- beta-silicon nitride, substitutional B on the Si site, most stable geometry for each charge state: HSE06 (remark: the supercell may bias an open shell's anisotropy; it may have changed its form; not checked against measurements) CTL (0/-1) referenced to the valence band edge, +2% in-plane biaxial strain on (001) 1.141 eV